Calculated properties

Crystal; Case; Theory; Remark; Specific surface energy (mean of both faces, relative to the crystal and free H2O at 0 K) [J m⁻²]
free-standing Hf0.5Zr0.5O2 slab (parent phase: polar orthorhombic Pca21, orientation: (010), cation layers: 4); polar along c, Hf and Zr ordered in alternate layers, after adsorption of 2 H2O on each face of the 27 Å² cell; r2SCAN on r2SCAN+rVV10 geometries; the same calculation in r2SCAN+rVV10 missed its lab check; -0.18